Calculated properties

Crystal & Space group & System & lab value & Theory & Result \\
\hline
La3Mn3Fe2O12 & P1 & - & - & r²SCAN & density ρ 6.38 g/cc; energy above the convex hull of competing phases 51 meV/atom; cohesion energy 5.87 eV/atom \\
Sr4Co2Fe2O11 & P2/m & - & - & r2SCAN+U & density ρ 5.48 g/cc \\
tetragonal Hg$_6$MgK & P4/mmm, No. 123 & - & - & r²SCAN & density ρ 9.48 g/cc; energy above the convex hull of competing phases 62 meV/atom; cohesion energy 0.81 eV/atom; DOS(E$_F$) 0.41 per eV per atom \\
monoclinic tellurium dibromide (TeBr$_2$) & P2$_1$/c, No. 14 & - & TeBr2 (phase not stated): density 5.24 g/cm³ & r2SCAN+rVV10 & density ρ 4.90 g/cc; energy above the convex hull of competing phases 93 meV/atom; cohesion energy 2.07 eV/atom \\
Rb2AgO2 & C2/m & no spin & - & r²SCAN & density ρ 4.97 g/cc; cohesion energy 2.90 eV/atom \\
cubic Be$_{20}$ReB$_2$ & Fd-3m, No. 227 & - & - & r²SCAN & density ρ 3.56 g/cc; energy above the convex hull of competing phases 78 meV/atom; cohesion energy 4.17 eV/atom; DOS(E$_F$) 0.17 per eV per atom \\
monoclinic Y$_2$RbSbS$_5$ & C2/m, No. 12 & - & - & r2SCAN+rVV10 & density ρ 3.75 g/cc; cohesion energy 4.77 eV/atom \\
hexagonal RhThSb & P6$_3$mc, No. 186 & - & - & r²SCAN & density ρ 10.64 g/cc; energy above the convex hull of competing phases 85 meV/atom; cohesion energy 5.73 eV/atom; DOS(E$_F$) 0.18 per eV per atom \\
rhombohedral TbKO$_2$ & R-3m, No. 166 & - & density 5.84 g/cm³ (α-NaFeO2 type, X-ray density) & r²SCAN & density ρ 5.89 g/cc; energy above the convex hull of competing phases -153 meV/atom \\
TiV2B2C & Pmmn & - & - & r²SCAN & density ρ 5.37 g/cc; energy above the convex hull of competing phases 30 meV/atom; cohesion energy 6.58 eV/atom; DOS(E$_F$) 0.30 per eV per atom \\
tetragonal Al$_8$LaLi$_4$ & I4/mmm, No. 139 & - & - & PBE & density ρ 2.81 g/cc; cohesion energy 3.16 eV/atom; DOS(E$_F$) 0.32 per eV per atom \\
monoclinic BaNaBO$_3$ & C2/m, No. 12 & - & - & r²SCAN & density ρ 4.50 g/cc; energy above the convex hull of competing phases -36 meV/atom; cohesion energy 5.71 eV/atom \\
orthorhombic rhodium vanadate (RhVO$_4$) & Cmm2, No. 35 & - & - & r²SCAN & density ρ 5.90 g/cc; cohesion energy 5.41 eV/atom; DOS(E$_F$) 0.113 per eV per atom \\
ScCrO3 & R3c & - & - & PBE & density ρ 4.50 g/cc; energy above the convex hull of competing phases 45 meV/atom; cohesion energy 6.24 eV/atom \\
orthorhombic PdDyGe$_2$ & Immm, No. 71 & - & - & PBE & density ρ 8.77 g/cc; energy above the convex hull of competing phases -2 meV/atom; DOS(E$_F$) 0.38 per eV per atom \\
monoclinic MnO$_4$Se & P2$_1$/m, No. 11 & - & MnO4Se (α, NiSO4 type, Cmcm): density 4.175 g/cm³ (X-ray density) & r²SCAN & density ρ 4.46 g/cc; energy above the convex hull of competing phases 126 meV/atom; cohesion energy 4.13 eV/atom \\
monoclinic yttrium manganite (YMnO$_3$) & P2$_1$/c, No. 14 & - & YMnO3 (hexagonal, P63cm): density 5.14 g/cm³ (single crystal) & r2SCAN+U+rVV10 & density ρ 5.85 g/cc \\
Y2B3C5 & Pmc21 & - & - & PBE & density ρ 4.37 g/cc; cohesion energy 7.03 eV/atom; DOS(E$_F$) 0.21 per eV per atom \\
FeAl(PO4)2 & P1 & - & - & r2SCAN+U & density ρ 2.71 g/cc \\
trigonal Bi$_2$Mn$_5$Se$_2$ & P-3m1, No. 164 & - & - & r2SCAN+rVV10 & density ρ 6.48 g/cc; cohesion energy 3.38 eV/atom; DOS(E$_F$) 0.076 per eV per atom \\
tetragonal BiZrSc & I4/mmm, No. 139 & - & - & r²SCAN & density ρ 7.87 g/cc; cohesion energy 4.57 eV/atom; DOS(E$_F$) 1.07 per eV per atom \\
rhombohedral Au$_3$Cs$_3$Sb$_2$ & R-3m, No. 166 & - & - & r²SCAN & density ρ 6.80 g/cc; energy above the convex hull of competing phases -40 meV/atom; cohesion energy 2.76 eV/atom \\
rhombohedral InTlI$_2$ & R-3m, No. 166 & - & - & r2SCAN+rVV10 & density ρ 5.74 g/cc; cohesion energy 2.56 eV/atom \\
hexagonal Ag$_5$TlS$_3$ & P6$_3$/mcm, No. 193 & - & - & PBE & density ρ 6.52 g/cc; energy above the convex hull of competing phases -10 meV/atom; cohesion energy 2.79 eV/atom \\